Calculated properties

Compound, Symmetry, System, Theory, Remark, Result
Zr₃Co₄Si₄, Immm, under biaxial strain of -1.6% in the (001) plane, r2SCAN, -, DOS near E_F (about ±0.4 eV) 0.627 states/eV per atom; mean in-plane normal stress in the tension-positive convention -6.576 GPa
Ca₂Pt₂Ga, Immm, -, PBEsol, without LO-TO splitting, maximum zone-center phonon frequency (no LO-TO splitting) 227 1/cm